DFT results

1. α-Al2O3, Br_O defect, total spin moment of 1 μB in the +2 charge state and 0 μB in the +1 charge state, with a metastable structure in the +2 charge state: DD-r2SCAN (remark: one charge is never the lowest (negative U); such values missed their lab check) vertical luminescence energy for conduction-band electron capture, initial defect charge +2 6.46 eV, E_opt (vertical), hole photoionization to the valence band from charge +2 3.69 eV